Computed values

r²SCAN+rVV10 run on Cu2TcBr6 (space group #148) finished: ΔEf = -0.5 eV/atom